Computed values

Task: estimate the PBEsol on HSE06 geometries result for a carbon–oxygen defect pair (C_Si–O_N) in β-silicon nitride [P6_3/m] (charge 0, spin 1/2, on the N site with 3 Si at a mean 1.73 Å, about Cs symmetry, nucleus: N with 1 C at 1.44 Å and 2 Si at 1.77 Å, 1.44 Å from the atom with the most spin).
Answer: isotropic ¹⁴N hyperfine coupling a -3.12 MHz, axial ¹⁴N hyperfine coupling b (A∥ = a + 2b) 3.68 MHz and net spin on the atom (in its Voronoi cell) 0.077 electrons